First-principles data

crystal	symmetry	method	bulk elastic modulus [GPa]
Cu₂MnSnS₄	Fmm2	SevenNet-0+D3(BJ) (machine-learned potential)	63
LuScSi	I4/mmm	MACE-MPA-0 (machine-learned potential)	74